Simulation summary

Q: What does r2SCAN+rVV10 give for one Au atom on free-standing monolayer 1H-WS2 with O in place of one S of the upper face (where it lands from above) (remark: this method missed its lab check)?
A: The h above the central plane of the sheet is 3.43 Å.

Task: estimate the PBEsol result for a single ruthenium adatom on the fluorine-terminated (111) surface of silicon (one fluorine atom per top-layer atom) (remark: the same calculation in r2SCAN+rVV10 missed its lab check on barriers; it lies within the top layers, so is no ordinary adatom; an idealized termination).
Answer: lowest hopping diffusion barrier 2.071 eV

Q: What does PBEsol give for wurtzite-type Al<sub>0.75</sub>Sc<sub>0.25</sub>N with yttrium substituted on 2.08% of the cation sites (fully relaxed, one Al<sub>35</sub>Sc<sub>12</sub>YN<sub>48</sub> SQS, uniform switching through the layered hexagonal (P6_3/mmc) structure) (remark: the same calculation in r2SCAN+rVV10 missed its lab check; real films switch at far lower fields)?
A: The forward-switching intrinsic E<sub>c</sub>, from the steepest gradient of the energy–polarization path is 13.6 MV/cm and the intrinsic coercive field from the maximum slope of the switching path, backward is 12.9 MV/cm.

Task: estimate the r2SCAN ΔSCF on HSE06 geometries result for an O atom (bonded to 2 Si at 1.61 Å with an angle of 132°; 6.1 Å into the amorphous SiO2 from the interface) in a stack of interface model of orthorhombic Hf<sub>0.5</sub>Zr<sub>0.5</sub>O<sub>2</sub>(100) on a-SiO<sub>2</sub> (remark: atoms' shifts narrowly missed their lab check; one small model of the interface; the alloy is an ordered stand-in; includes this model's interface dipole).
Answer: O 1s CLS (ref. mean BE inside o-Hf<sub>0.5</sub>Zr<sub>0.5</sub>O<sub>2</sub>) 1.83 eV

Q: What does LAK on r2SCAN geometries give for a Zn atom (neighbours O at 1.88, 1.94 and 2.11 Å; H at 1.67 Å; nearest metal In at 2.98 Å; 1.67 Å from the defect) at interstitial H (charge -1; as H on metal; nearest metals Zn at 1.7 Å, In at 1.8 Å, Ga at 3.0 Å, Zn at 3.0 Å and Ga at 3.5 Å) in melt-quenched amorphous InGaZnO<sub>4</sub> (quench rate 270 K/ps) (remark: such values missed their lab check; a learned potential made the glass; usually not the lowest form at this charge)?
A: The ⁶⁷Zn quadrupole coupling constant (C_Q) is 25.1 MHz and the EFG tensor asymmetry is 0.77.

Task: estimate the B3LYP-D4/C-PCM with no outer waters result for [BOF<sub>2</sub>(OH)]2- (solvent: water) (tetrahedrally coordinated, S = 0 state).
Answer: highest harmonic vibrational frequency 3810 cm⁻¹

Task: estimate the PBEsol on r2SCAN geometries result for substitutional Mg on the Ru site at the maximum of the generalized stacking fault energy (GSFE) curve for 1/3[1-100] slip on the (0001) plane in hexagonal ruthenium metal in #194 (remark: not checked against measurements; the reference site may not be converged).
Answer: ΔE<sub>seg</sub> (site adjacent to the fault plane, nearest position, negative = segregation favored) -0.702 eV

Task: estimate the LAK on r2SCAN geometries result for an In atom (bonded to 6 O at 2.08 to 2.47 Å) in a-InGaZnO (In:Ga:Zn = 5:1:3) (sample 1, generated by quenching, no defect introduced) (remark: such values missed their lab check, which had only other elements; a learned potential made the glass).
Answer: ¹¹⁵In nuclear quadrupole coupling constant (C_Q) 224 MHz

Task: estimate the RPBE//rev-vdW-DF2 result for the CH<sub>2</sub>CCH* + O* → CH<sub>2</sub>CC* + OH* step on the (211) surface of Ir (remark: not checked against measurements).
Answer: reaction energy with each species adsorbed separately -0.18 eV

Task: estimate the transition-state theory on rev-vdW-DF2//r2SCAN+rVV10 result for the reaction O-H* + RuO4 → O-RuO3(OH)* on a-HfO<sub>2</sub> (6.7 OH/nm²) (1.19 nm² supercell, gas pressure 10 Pa) (remark: this method missed its lab check on sticking probabilities; a structure isn't fully relaxed; one patch of a glass that a learned potential made).
Answer: activation energy of the reaction from the adsorbed state, from the local Arrhenius slope at 250 °C 1.23 eV, decadic logarithm of the rate coefficient in s⁻¹ for reaction out of the adsorbed state at 250 °C -0.5 and log10 of the gross forward rate per site in s⁻¹ at 250 °C, not corrected for the reverse reaction -6.8

Task: estimate the ωB97X-D3(BJ) result for gas-phase abstraction from MoO<sub>2</sub>Br<sub>2</sub> by CH<sub>3</sub> to form MoO<sub>2</sub>Br and CH<sub>3</sub>Br.
Answer: length of the reacting Mo–Br bond in the first reactant 2.38 Å, Mayer's bond order for the reacting molybdenum-bromine bond in the first-listed reactant 1.03 and Hirshfeld atomic charge on molybdenum in reactant 1 0.83 e

Q: What does rev-vdW-DF2 give for Ge in place of one Ru atom 4.3 Å below the Al-terminated RuAl(100) surface?
A: The z(Ge) − z(top atoms of clean surface) is -4.32 Å, the off-site relaxation distance of germanium is 0.02 Å, the nearest-neighbor Ge–Al distance is 2.71 Å, the nearest-neighbor Ge–Ru distance is 2.87 Å, the q<sub>Bader</sub>(Ge) is -0.76 e and the greatest distance moved by a host atom is 0.16 Å.

Task: estimate the r2SCAN+rVV10 result for the etch step *Al + *NH2 + HF(g) → *Al-F + NH3(g) (HF turning NH2 into NH3) on AlN(10-10), with one NH2 on each top Al and one H on each top N (0.93 nm² cell) (remark: not checked against measurements; a higher saddle may lie on the way; the saddle covers only a later part of the step).
Answer: activation barrier with respect to the path's initial configuration 0.62 eV and transition-state energy relative to the separated reactants -0.51 eV

Q: What does r2SCAN with HSE06 band edges give for the point defect Si<sub>i</sub> in cubic dysprosia (best-case growth conditions for incorporation, μ_Si = 0 eV with the elemental standard state as zero) (remark: a lower state may be missing; an unsure finite-size correction; the guest's 4f shell is frozen; not checked against measurements)?
A: The formation energy E<sub>f</sub> of the defect with charge +4 for a Fermi level at the top of the valence band is -10.48 eV and the midgap formation energy is 0.42 eV.

Task: estimate the r2SCAN+rVV10 result for the etch step (*N)3SiF + HF(g) + HF(g) → (*N)2SiF2 + *NH + HF(g) (HF breaking the Si-N back bond, with a second HF as the proton's relay) on amorphous Si<sub>3</sub>N<sub>4</sub> with 4.3 × 10¹⁴ F/cm² and 4.3 × 10¹⁴ NH/cm² (Si site, starting coordination 1 F (1.58 Å) + 3 N (1.73, 1.77, 1.80 Å), rupture of the 1.80 Å bond, lateral cell area 1.16 nm²) (remark: one patch of a glass that a learned potential made; one site of one small amorphous model; the surface is metastable, as it has a lower form).
Answer: Si-F distance at the transition state (a bond that the reaction forms) 2.38 Å, F-H distance at the transition state (a bond that the reaction forms) 1.27 Å, N-H distance at the transition state (a bond that the reaction forms) 1.09 Å, F-H distance at the transition state (a bond that the reaction breaks, shorter of two) 1.03 Å, F-H distance at the transition state (a bond that the reaction breaks, longer of two) 1.52 Å and scissile Si–N bond length in the transition structure 1.98 Å

Q: What does vdW-DF2 give for AlMe3 adsorbed on bare Co(0001) (coverage 1.19 per nm², reacted: split into AlCH3 (on Co) and 2 × CH3 (on Co), 2 Al-C bonds opened) (remark: the same calculation in r2SCAN+rVV10 missed its lab check)?
A: The reactive adsorption energy (against half a free Al2Me6 molecule) is -0.21 eV.

Q: What does HSE06 on r2SCAN+rVV10 geometries give for polar orthorhombic (Pca21) HfO<sub>2</sub> with Ce on 6.25% of the cation sites (in-plane lattice fixed to the polar phase's (111) plane at -3% biaxial strain, most stable orientation of this phase, one Hf<sub>30</sub>Ce<sub>2</sub>O<sub>64</sub> special quasirandom structure) (remark: not checked against measurements)?
A: The highest occupied electronic level measured from that of the polar Pca2_1 film, with energies lined up at the anions is 0.00 eV and the conduction-band-minimum shift from the polar Pca21 film's value, anion-aligned is 0.00 eV.

Q: What does optB88-vdW//rev-vdW-DF2 give for the reaction Al(C2H5)2(Cp)* → Al(C2H5)2* + (Cp)* on Al/Ni-terminated NiAl(110) (remark: this method puts whole depositions too far uphill)?
A: The reaction energy with each species adsorbed separately is -0.30 eV.

Q: What does transition-state theory on optB88-vdW//r2SCAN+rVV10 (no better than guessing on published processes) give for the initial uptake of bis(ethylcyclopentadienyl)ruthenium after the inhibitor acetic acid (100 Pa; a layer with a one-molecule gap in each cell wherever it stays, which leaves SiOCH with none) on bare Cu(111) vs. methylated amorphous SiO<sub>2</sub> standing in for SiOCH, σ(Si-CH<sub>3</sub>) = 2.8 nm⁻², σ(OH) = 1.4 nm⁻² (precursor pressure at the surface 10 Pa) (remark: r2SCAN+rVV10 missed its lab check on sticking probabilities; first steps on ideal surfaces, not a film's selectivity; one patch of a glass that a learned potential made; the limits are for a further step that takes 1 s or no time; the slab may have a lower form; this approach missed its lab check on selectivity; uptake on Cu(111) is rough; uptake on SiOCH may be too high)?
A: The lower limit of log10 of the uptake-rate ratio Cu(111)/SiOCH at 150 °C is -1.4 and the upper end of the range of log10(rate on Cu(111) / rate on SiOCH) for uptake at 150 °C is 2.3.

Q: What does rev-vdW-DF2 give for HCOO adsorbed on Mo(110) precovered with 10.7 F per nm² (1.12 nm² cell) (remark: the layer rearranges into a higher form than its reference, and a lower one may exist; the layer has a lower arrangement that the search missed)?
A: The sum of net atomic Bader charges over the adsorbate is -1.10 e, the work function change upon adsorption, ΔΦ is 0.05 eV and the wavenumber of the stiffest harmonic adsorbate mode is 3030 cm⁻¹.

Q: What does HSE06 on r2SCAN+rVV10 geometries give for rock salt GaN with Sc on 25% of the cation sites (stress-free, one quasi-random Ga36Sc12N48 cell) (remark: not checked against measurements)?
A: The valence band offset relative to the wurtzite phase (anion-aligned) is 0.56 eV and the shift of the conduction band minimum from its wurtzite-phase value, referenced to the anions is -0.38 eV.

Q: What does HSE06 + transition-state theory with a kT/h prefactor give for O vacancy near the amorphous HfO<sub>2</sub>/amorphous SiO<sub>2</sub> interface (5.5 Å into the amorphous HfO2 from interface 1, total charge +2, reaction: H in the O vacancy + H on a nearby anion → the vacancy + H2) (remark: one path at one site in one model; the products have a lower arrangement; not checked against measurements)?
A: The zero-point-corrected log10 of the reverse reaction rate in s⁻¹ at 125 °C is 9.1 and the zero-point-corrected log10 of the reverse reaction rate in s⁻¹ at 400 °C is 10.9.

Q: What does HSE06 give for the point defect W<sub>i</sub> in gallium antimonide (remark: an unsure finite-size correction; a lower state may be missing; spin-orbit coupling matters here, and is left out; less sure for a partly filled d or f shell; this method missed its lab check)?
A: The (1+/0) CTL above the VBM is 0.54 eV and the (1+/0) CTL below the CBM is 0.34 eV.

Q: What does ωB97M-V//ωB97X-D3(BJ) give for gaseous ZrCl4(CO) (name: carbonyltetrachlorozirconium)?
A: The cation relaxation energy (E<sub>relaxed</sub> − E<sub>neutral</sub> geometry) is -1.04 eV and the E(anion, optimized) − E(anion, neutral geometry) is -0.71 eV.

Q: What does r2SCAN-D4//ωB97X-D3(BJ) give for the gas-phase DI channel e⁻ + AlCl3(PH3) → 2e⁻ + AlCl2(PH3)⁺ + Cl (remark: not checked against measurements)?
A: The reaction threshold energy from thermochemistry at 0 K is 11.48 eV.

Q: What does DD-PBE0 on HSE06 geometries give for Mn on Ga's site in beta-Ga2O3 in C2/m (charge 0, spin 2, on the Ga site with 6 O at a mean 2.00 Å, about C1 symmetry, nucleus: Ga with 4 O at 1.83 to 1.87 Å, 3.31 Å from the atom with the most spin)?
A: The ⁶⁹Ga quadrupole coupling constant is 15.8 MHz and the spin density integrated over the atom's Voronoi cell is 0.004 electrons.

Task: estimate the LDA result for orthorhombic Pca2₁ Hf<sub>0.5</sub>Zr<sub>0.5</sub>O<sub>2</sub> (cell and ions relaxed to zero stress, single Hf<sub>16</sub>Zr<sub>16</sub>O<sub>64</sub> SQS cell) (remark: not checked against measurements).
Answer: average ion-clamped dielectric constant ε<sub>∞</sub> 5.33

Q: What does HSE06 ΔSCF give for an O atom (bonded to 1 Al at 1.78 Å and 1 Ga at 1.85 Å with an angle of 121°; 0.9 Å into the amorphous Al2O3 from the interface at the Ga face (0001) of GaN) in a stack of Al<sub>2</sub>O<sub>3</sub>/GaN(0001) interface (remark: atoms' shifts narrowly missed their lab check; one small model of the interface; the glass has partly ordered)?
A: The O 1s XPS peak shift towards higher binding energy from the average position inside the amorphous Al<sub>2</sub>O<sub>3</sub> is -1.48 eV.

Q: What does scalar-relativistic Hartree-Fock give for an isolated pair of neutral P and Nb atoms (lowest electronic state found, relative to the separate atoms) (remark: not checked against measurements)?
A: The two-body interaction energy at 0.5 Å separation is 1179.9 eV, the two-body interaction energy at 0.6 Å separation is 671.8 eV, the two-body interaction energy at 0.7 Å separation is 417.1 eV, the two-body interaction energy at 0.8 Å separation is 271.5 eV, the two-body interaction energy at 0.9 Å separation is 178.3 eV and the two-body interaction energy at 1 Å separation is 116.0 eV.

Task: estimate the r2SCAN-D4//PBE0-D3(BJ) result for the gas-phase reaction MoBr5 + NH3 → MoBr4(NH2) + HBr (remark: not checked against measurements).
Answer: ΔH<sub>rxn</sub> at 298 K -0.8 kJ mol⁻¹

Task: estimate the RPBE ΔSCF on r2SCAN+rVV10 geometries result for a surface Si atom (bonded to 2 Si and 3 Ti, and to Pt of the adsorbate; 0.2 Å above the adsorbate-free surface's top heavy atom; one of 2 alike) beside intact adsorbed Pt(MeCp)Me3 on bare C54-TiSi2(001) (coverage 0.64 per nm²) (remark: its lab check passed, but had no case like this; the thin slab distorts; the surface is metastable, as it has a lower form; partly dissociated, with a bond stretched by over 18%; at best metastable, as a reacted form is lower).
Answer: Si 2p3/2 BE (vs. E<sub>F</sub>, one-point calibration to experiment) 99.30 eV and E<sub>B</sub>(Si 2p3/2) − E<sub>B</sub>(substrate Si 2p3/2) 0.22 eV

Task: estimate the r2SCAN+rVV10 result for the reaction Ru(acac)2(CO)2 → Ru(acac)(CO)2* + acac* (Ru(acac)2(CO)2 = bis(acetylacetonato)dicarbonylruthenium) on W(110) (clean surface) (1.48 nm² surface unit cell) (remark: this method missed its lab check on barriers; crowded by its periodic images; the saddle covers only part of the step).
Answer: transition-state energy relative to the separated reactants -5.97 eV